Calculated properties

According to rev-vdW-DF2, the reaction HCHO* → CH2* + O* on Ru(0001) precovered with 9.8 CO per nm² (1.02 nm² cell) (remark: this method missed its lab check on clean surfaces' barriers) has an activation barrier from the adsorbed reactant of 1.03 eV, a reverse activation barrier from the separately adsorbed products of 1.81 eV and an energy of the transition state less that on the clean surface, both relative to the gas of 0.46 eV.
At the PBEsol level, a single iron adatom at the B-type step edge, with its triangular microfacet, on rhodium (111) (remark: the same calculation in r2SCAN+rVV10 missed its lab check on metal adatoms) shows an adsorption energy at the step's foot, from the free atom (negative if bound) of -5.484 eV.